zircon-type hafnium silicate / GGA-PBEsol / lowest ω_opt(Γ) (< 0 if imaginary) 135.5 cm⁻¹ / mean high-frequency relative permittivity 3.998 / static refractive index n(0) averaged over directions 2.000 / birefringence (n_e − n_o) 0.058; vs experiment: HfSiO4 (phase not stated): electronic permittivity 3.8
Al2Ag2TeSe3 (C2, #5) / HSE / computed minimum direct band gap 2.170 eV
CaMnF6 (R-3), -4.5% uniaxial strain along [0001], other dimensions held / optB86b-vdW+U / largest on-site spin moment 2.909 μB
ferroelectric lithium tantalate (R3c, #161), +3% strain along the [0001] axis, no transverse cell relaxation / mBJ / computed minimum direct band gap 5.044 eV; vs experiment: unstrained LiTaO3 (R3c): smallest direct gap 4.9 eV (298 K)
CuAuCa2P2 (P-6m2, #187), (10-10) biaxial strain, ε = +0.5% / GGA-PBEsol (remark: without LO-TO splitting) / highest optical phonon frequency at Γ 305 cm⁻¹
alpha-silicon nitride, (11-20) biaxial strain, ε = +3% / PET-OMat-S (machine-learned potential) / energy difference ΔE with respect to the unstrained lattice 26.20 meV atom⁻¹ / average in-plane stress (tensile positive) 12.82 GPa
AlPt2La2 (Immm, #71), in the La2Ni2Al lattice / HSE / lowest ω_opt(Γ) (< 0 if imaginary) 90.30 cm⁻¹
half-Heusler titanium cobalt antimonide, -3% strain along the [110] axis, no transverse cell relaxation / HSE / computed band gap 1.32 eV
potassium metagallate (I-42d, #122) / r²SCAN / directionally averaged hole effective mass (harmonic mean) 2.118 m₀
NbWS2Se2 (P-6m2, #187) / HSE06+D3(BJ) / V/N 18.5 Å³ per atom
Sr2GeO4 (I4/mmm) / r²SCAN / lattice parameter a 3.835 Å / lattice constant c 12.35 Å / calculated density 5.703 g/cm^3 / mean distance to the closest neighbouring atom 2.074 Å
GaRuY (P-62m, #189) / GGA-PBEsol / single-crystal elastic constant C33 151.9 GPa / single-crystal elastic constant C44 67.29 GPa / polycrystalline Poisson's ratio ν (Hill average) 0.340 / polycrystalline longitudinal elastic wave velocity v_l 4.833 km s⁻¹ / v_t (polycrystal) 2.378 km s⁻¹ / Debye temperature Θ_D from the average sound velocity 303.5 K
Ag2SbTe (P-6m2, #187) / r²SCAN / density of states N(E) averaged over approximately E_F ± 0.2 eV 0.495 states/eV per atom / direction-averaged Drude plasma frequency 6.422 eV / ω_p (basal plane) 6.085 eV / unscreened plasma frequency along c 7.048 eV / orientation-averaged ρλ product 11.34 10⁻¹⁶ Ω m² / basal-plane ρλ 12.42 10⁻¹⁶ Ω m²
Al2Lu6O (Fm-3m, #225) / HSE03 (remark: without LO-TO splitting) / highest optical phonon frequency at Γ 335 cm⁻¹
BiIn2Ni4Ti4Sb (I-4, #82), (001) biaxial strain, ε = -0.5% / HSEsol / V/N 16.7 Å³ per atom
BiLiSSe (R3m, #160) / r²SCAN / m_e* 0.25 m₀